First-principles data

With r²SCAN, we obtain for Ga4In2PSb5 (P3m1) (+1.2% biaxial strain in the (11-20) plane) a strain perpendicular to the (11$\bar{2}$0) plane of -0.764 %. With HSE06, we obtain for LiSrP (P$\bar{6}$m2, #187) ((11$\bar{2}$0) plane strained biaxially by -2.4%) a strain perpendicular to the (11$\bar{2}$0) plane of 0.868 %. With HSE06, we obtain for InAl$_{5}$As$_{3}$Sb$_{3}$ (P3m1, #156) ((11$\bar{2}$0) plane strained biaxially by -0.5%) a strain perpendicular to the (11$\bar{2}$0) plane of 0.311 %. Calculations on Zr$_{2}$TaSiC$_{4}$ (P3m1, #156) ((11$\bar{2}$0) plane strained biaxially by +3%) with r²SCAN yield a strain perpendicular to the (11$\bar{2}$0) plane of -2.163 %. Calculations on MoN (P63/mmc) (+2.4% biaxial strain in the (11-20) plane) with r²SCAN yield a strain perpendicular to the (11$\bar{2}$0) plane of -1.440 %. With PBEsol, we obtain for corundum V$_{2}$O$_{3}$ (R$\bar{3}$c, #167) ((11$\bar{2}$0) plane strained biaxially by -2%) a strain perpendicular to the (11$\bar{2}$0) plane of 2.151 %. With HSE06, we obtain for SrMoF$_{6}$ (P312, #149) ((11$\bar{2}$0) plane strained biaxially by +1.6%) (remark: doubtful: the cells may differ in a second way, such as a distortion that only some of them made, so their differences needn't come from the stated change) a strain perpendicular to the (11$\bar{2}$0) plane of -1.791 %. With r²SCAN, we obtain for Ga3AlP2As2 (R3m) (+3% biaxial strain in the (11-20) plane) a strain perpendicular to the (11$\bar{2}$0) plane of -1.358 %. With HSE06, we obtain for Cd$_{3}$ZnSTe$_{3}$ (R3m, #160) ((11$\bar{2}$0) plane strained biaxially by +1.5%) a strain perpendicular to the (11$\bar{2}$0) plane of -1.200 %. With r²SCAN, we obtain for Cd$_{2}$Zn$_{3}$Se$_{3}$Te$_{2}$ (R3m, #160) ((11$\bar{2}$0) plane strained biaxially by +0.5%) a strain perpendicular to the (11$\bar{2}$0) plane of -0.416 %. With r²SCAN, we obtain for wurtzite BeO (P6$_{3}$mc, #186) ((11$\bar{2}$0) plane strained biaxially by +0.75%) a strain perpendicular to the (11$\bar{2}$0) plane of -0.326 %. With r²SCAN, we obtain for Hg2Zn3SSe4 (R3m) (+2.4% biaxial strain in the (11-20) plane) a strain perpendicular to the (11$\bar{2}$0) plane of -1.994 %. Calculations on 2H-AgAlO$_{2}$ ((11$\bar{2}$0) plane strained biaxially by +0.75%) with r²SCAN yield a strain perpendicular to the (11$\bar{2}$0) plane of -0.360 %. Calculations on NiCuSb$_{2}$ (P$\bar{3}$m1, #164) ((11$\bar{2}$0) plane strained biaxially by +2%) with r²SCAN yield a strain perpendicular to the (11$\bar{2}$0) plane of -1.764 %. Calculations on WC-type HfS (P$\bar{6}$m2, #187) ((11$\bar{2}$0) plane strained biaxially by -1.2%) with r²SCAN yield a strain perpendicular to the (11$\bar{2}$0) plane of 1.057 %. Calculations on TaCrC (P3m1, #156) ((11$\bar{2}$0) plane strained biaxially by +0.75%) with r²SCAN yield a strain perpendicular to the (11$\bar{2}$0) plane of -0.398 %. With r²SCAN, we obtain for Sn2GeSi (P3m1) (+0.75% biaxial strain in the (11-20) plane) a strain perpendicular to the (11$\bar{2}$0) plane of -0.584 %. Calculations on Rb$_{2}$LiIrBr$_{6}$ (P$\bar{3}$m1, #164) ((11$\bar{2}$0) plane strained biaxially by -2.4%) with r²SCAN yield a strain perpendicular to the (11$\bar{2}$0) plane of 1.258 %. With HSE06, we obtain for MgZn3Se3Te (P3m1) (-0.5% biaxial strain in the (11-20) plane) a strain perpendicular to the (11$\bar{2}$0) plane of 0.427 %. Calculations on α-WC ((11$\bar{2}$0) plane strained biaxially by +1.5%) with r²SCAN yield a strain perpendicular to the (11$\bar{2}$0) plane of -0.782 %. Calculations on Ca4N2ClI (R-3m) (+2.4% biaxial strain in the (11-20) plane) with HSE06 yield a strain perpendicular to the (11$\bar{2}$0) plane of -1.051 %. With HSE06, we obtain for YSH (P63/mmc) (+1% biaxial strain in the (11-20) plane) a strain perpendicular to the (11$\bar{2}$0) plane of -0.451 %. With PBEsol, we obtain for InAl$_{3}$N$_{2}$As$_{2}$ (P3m1, #156) ((11$\bar{2}$0) plane strained biaxially by +1%) a strain perpendicular to the (11$\bar{2}$0) plane of -0.952 %. Calculations on BaV$_{2}$PdO$_{8}$ (P$\bar{3}$, #147) ((11$\bar{2}$0) plane strained biaxially by -2%) with r²SCAN yield a strain perpendicular to the (11$\bar{2}$0) plane of 1.257 %.